r2SCAN run on orthorhombic AlFeMn2(001) surface (space group Pmma), slab: large finished: r2SCAN-calculated nitrogen adsorption energy ΔE_N = -1.29 eV, r2SCAN-calculated oxygen adsorption energy ΔE_O = -1.07 eV, difference in adsorption energies (N minus O) at the r²SCAN level = -0.22 eV
r2SCAN run on ThNi5 (space group P6/mmm), (20-21) surface finished: work function = 3.87 eV
r2SCAN+rVV10 run on triclinic AsCs3GeLi2P2(001) surface (space group P-1) finished: semilocal ionization energy = 1.47 eV, semi-local DFT electron affinity (EA) = 0.17 eV
r2SCAN run on Cs5Mo4AsO16 (space group P1) finished: V/N = 21.9 Å3/atom